* Lu7Pd2Te2 in Imm2, r2SCAN cell and atomic positions, with b > c > a: r²SCAN + Boltzmann transport with a constant mean free path (remark: this method missed its lab check; the bands' parts of the mean Hall coefficient nearly cancel, so unequal scattering could change even its sign; so anisotropic that a polycrystal's value can lie far from the mean) ordinary R_H at 295 K (H ∥ a, low-field limit, negative if electron-like) 10.1 ×10⁻¹⁰ m³/C, low-field ordinary Hall constant at 295 K for a field applied along the b direction (positive if hole-like) -6.90 ×10⁻¹⁰ m³/C, normal Hall coefficient at 295 K in a weak magnetic field parallel to c (negative for n-type conduction) -5.23 ×10⁻¹⁰ m³/C, direction-averaged ordinary low-field Hall coefficient R_H at 295 K (negative for electrons) -0.664 ×10⁻¹⁰ m³/C